DFT results

| Compound | Space group | System | experimental value | Functional | Remark | Result |
|---|---|---|---|---|---|---|
| Hg2MgTe3 | Cmc21 | - | - | r2SCAN and r2SCAN+rVV10 | signs depend on the cell's orientation | electro-optical coefficient r33 -13.3 pm/V; electro-optical coefficient r23 6.24 pm/V; electro-optical coefficient r51 5.50 pm/V; electro-optical coefficient r42 5.21 pm/V; electro-optical coefficient r13 5.07 pm/V |
| CdS (cadmium sulfide) | P63mc | valence-band holes | - | r2SCAN + SOC | - | Seebeck coefficient S at T = 300 K and doping concentration 1e+18 cm⁻³ 573 μV/K; Seebeck coefficient S at T = 300 K and doping concentration 1e+19 cm⁻³ 377 μV/K; Seebeck coefficient S at T = 300 K and doping concentration 1e+20 cm⁻³ 193 μV/K; Seebeck coefficient S at T = 300 K and doping concentration 1e+21 cm⁻³ 69 μV/K |
| Al2AuBa | Cmcm | - | - | r²SCAN | - | superconducting Tc (mu* = 0.10) 0.61 K; superconducting Tc (mu* = 0.16) 0.00 K |
| BiZnBa2P | P21/m | CB electrons | - | r2SCAN + SOC | The undoped crystal's own electrons and holes change the coefficient by 10 μV/K or more up to 10¹⁹ per cm³ at 600 K and up to 10²⁰ at 900 K, and the second set's often at heavier doping and lower temperature too. Those values, of which some even have their sign reversed, hang on the gap, and on giving electrons and holes the same relaxation time. r2SCAN usually makes a gap too narrow. HSE06 gives these bands a gap of 0.64 eV | maximum PF/τ at 300 K 17 ×10¹⁰ W/(m K² s); maximum PF/τ at 600 K 37 ×10¹⁰ W/(m K² s); maximum PF/τ at 900 K 51 ×10¹⁰ W/(m K² s) |
| MnV3S8 | P63mc | at 300 K | - | r²SCAN | - | cubic-to-harmonic force ratio in percent at classical thermal displacements 18; percentage contribution of four-phonon processes to the scattering of heat-carrying phonons 5; Wigner coherence term as a percentage of total κL 6 |
| Ti2Sn3O10 | Cmm2 | - | - | r²SCAN | - | highest polar LO phonon frequency 781 1/cm |
| In2Si2O7 | Fd-3m | - | In2Si2O7 (C2/m): density = 5112 kg/m³, or 5.112 g/cm³ | r²SCAN | - | energy above the convex hull 113 meV per atom; cohesive energy Ec 5.49 eV per atom; D_calc 6.30 g/cc |
| Mg2TeSe | R3m | - | - | r2SCAN+rVV10 | - | formation energy from the elements -1.21 eV per atom |
| MnSiB2O6 | R-3 | - | - | r2SCAN+U | - | root-mean-square displacement of Mn along one axis at 298 K 0.075 angstrom; root-mean-square displacement of Si along one axis at 298 K 0.055 angstrom; root-mean-square displacement of B along one axis at 298 K 0.063 angstrom; root-mean-square displacement of O along one axis at 298 K 0.066 angstrom |
| Ca5Si2N6 | C2/m | - | - | r²SCAN | - | static k value 22.9 |
| L12 Cu3Au | Pm-3m | - | - | r²SCAN | - | root-mean-square displacement of Cu along one axis at 0 K 0.044 angstrom; root-mean-square displacement of Au along one axis at 0 K 0.031 angstrom |
| LiCs2PO4 | Cmc21 | - | - | r²SCAN | - | max. thickness-shear k² 0.4 %; thin-film piezo coefficient e31f (max.) 0.08 C m⁻²; highest figure of merit for piezoelectric energy harvesting 0.08 GPa |
| Li2O2 (lithium peroxide) | P-6m2 | valence-band holes | - | HSE06 + SOC | - | Seebeck coefficient S at T = 900 K and doping concentration 1e+18 cm⁻³ 830 μV/K; Seebeck coefficient S at T = 900 K and doping concentration 1e+19 cm⁻³ 632 μV/K; Seebeck coefficient S at T = 900 K and doping concentration 1e+20 cm⁻³ 434 μV/K; Seebeck coefficient S at T = 900 K and doping concentration 1e+21 cm⁻³ 243 μV/K |
| InAuHf | F-43m | - | - | r²SCAN | - | temperature derivative of the energy gap at 300 K -0.21 meV/K; band gap ZPR -21 meV; band-gap renormalisation ΔEg at T = 300 K -69 meV; ΔEg (0 K → 300 K) -48 meV; orientationally averaged clamped-ion permittivity 18.80 |
| Ba3MgNb2O9 | P-3m1 | - | - | r²SCAN | - | frequency of the strongest IR mode 198 1/cm; intensity of the strongest IR band 5262 km/mol; total infrared intensity 18202 km/mol; highest polar LO phonon frequency 790 1/cm |
| RuBiSe | P21/c | - | - | r²SCAN | without LO-TO splitting | maximum zone-center phonon frequency (no LO-TO splitting) 272 1/cm |